Simulation summary

With HSE06, we obtain for cobalt substituting for magnesium in periclase (MgO) (remark: this method missed its lab check) a highest stable charge state of 2 e and a lowest thermodynamically stable charge state of -1 e.
Calculations on silicon substituting for oxygen in trigonal LiNbO3 with HSE06 (remark: a further charge may be stable) yield a highest stable charge state of 6 e.
With DD-RSH-CAM, we obtain for interstitial Li in zinc-blende InAs (F-43m) (remark: a lower state may be missing; this method missed its lab check) a highest stable charge state of 1 e and a lowest thermodynamically stable charge state of 0.00 e.
With DD-RSH-CAM, we obtain for titanium substituting for scandium in bixbyite Sc2O3 (on the 8a site with 6 O neighbours at a mean 2.12 Å) (remark: this method missed its lab check) a highest stable charge state of 1 e and a lowest thermodynamically stable charge state of -1 e.
Calculations on phosphorus substituting for aluminum in w-AlN with HSE06 yield a highest stable charge state of 2 e.
With HSE06, we obtain for cerium substituting for molybdenum in molybdenite (MoS2) (P6_3/mmc) (remark: a lower state may be missing; not checked against measurements) a highest stable charge state of 0.00 e.
With r2SCAN+rVV10 with HSE06 band edges, we obtain for molybdenum at an interstitial site in indium aluminum arsenide (In3AlAs4) (P-43m) (an ordered alloy) (remark: a lower state may be missing; a charge may not be stable; a further charge may be stable) a highest stable charge state of 3 e.
Calculations on tantalum substituting for gallium in CuAu-ordered GaAlAs2 (P-4m2) (an ordered alloy) with HSE06 (remark: a charge may not be stable) yield a highest stable charge state of 2 e.